At the GGA-PBEsol level, a two-dimensional (2D) nanosheet of CdBr2 shows a calculated minimum vertical band gap of 3.322 eV. According to HSE06@PBE, CdSnO2 (space group P4mm) has a calculated minimum vertical band gap of 1.473 eV.